Calculated properties

When an O vacancy (charge +2; 3.1 Å into the β-Ga2O3 from the interface; nearest its centre are O at 2.1 Å, Ga at 2.2 Å and Ga at 2.2 Å) in a stack of amorphous Al₂O₃ film on a β-Ga₂O₃(2̄01) substrate is calculated with PBEsol on HSE06 geometries (remark: atoms' shifts narrowly missed their lab check; one small model of the interface; the glass has partly ordered), the initial-state contribution to the defect-induced O 1s binding-energy shift of an atom 2.1 Å from the defect's center is 0.87 eV, the defect-induced Ga 2p core-level binding energy shift (initial-state approximation, single atom at 2.2 Å from the defect centre, lower-valued of 2 groups there) is 0.86 eV, the initial-state Ga 2p BE shift due to the defect for the atom with the higher of 2 distinct values 2.2 Å from its center is 0.97 eV, the initial-state contribution to the defect-induced O 1s binding-energy shift of an atom 2.8 Å from the defect's center is 0.72 eV, the initial-state O 1s binding-energy shift caused by the defect (one atom 2.9 Å from the defect's centre, the 5th highest in value of 5 sorts there) is 0.42 eV and the initial-state O 1s binding-energy shift caused by the defect (one atom 2.9 Å from the defect's centre, the 4th highest in value of 5 sorts there) is 0.50 eV.
When an O vacancy (charge 0; 5.7 Å into the amorphous SiO2 from the interface; nearest its centre are Si at 1.4 Å, Si at 1.4 Å and O at 2.3 Å) in a stack of orthorhombic Hf₀.₅Zr₀.₅O₂(100)/amorphous SiO₂ stack is calculated with PBEsol on HSE06 geometries (remark: atoms' shifts narrowly missed their lab check; one small model of the interface; the alloy is an ordered stand-in), the initial-state O 1s BE shift due to the defect for the atom with the higher of 2 distinct values 2.7 Å from its center is 0.16 eV, the initial-state contribution to the defect-induced Si 2p binding-energy shift of an atom 3.2 Å from the defect's center is -0.12 eV, the initial-state contribution to the defect-induced Si 2p binding-energy shift of an atom 3.3 Å from the defect's center is 0.02 eV, the initial-state contribution to the defect-induced O 1s binding-energy shift of an atom 3.5 Å from the defect's center is 0.08 eV, the defect-induced Si 2p core-level binding energy shift (initial-state approximation, single atom at 3.6 Å from the defect centre, lower-valued of 2 groups there) is 0.00 eV and the initial-state Si 2p BE shift due to the defect for the atom with the higher of 2 distinct values 3.6 Å from its center is 0.12 eV.
When a Si dangling bond (backed by three O) with added CH3 (charge 0; 2.8 Å into the amorphous SiO2 from the interface; nearest its centre are C at 0.1 Å, H at 1.1 Å and H at 1.1 Å) in a stack of SiO₂-on-silicon system with (001) substrate orientation is calculated with PBEsol on HSE06 geometries (remark: atoms' shifts narrowly missed their lab check; one small model of the interface), the initial-state contribution to the defect-induced O 1s binding-energy shift of an atom 3.8 Å from the defect's center is 0.02 eV, the initial-state contribution to the defect-induced Si 2p binding-energy shift of an atom 3.8 Å from the defect's center is 0.01 eV, the mean initial-state O 1s core-level shift (CLS) in binding energy due to the defect for 2 atoms at 4.1 Å from its centre is 0.00 eV, the initial-state contribution to the defect-induced Si 2p binding-energy shift of an atom 4.1 Å from the defect's center is -0.04 eV, the initial-state contribution to the defect-induced Si 2p binding-energy shift of an atom 4.2 Å from the defect's center is -0.08 eV and the defect-induced Si 2p core-level binding energy shift (initial-state approximation, single atom at 4.3 Å from the defect centre, lower-valued of 2 groups there) is -0.09 eV.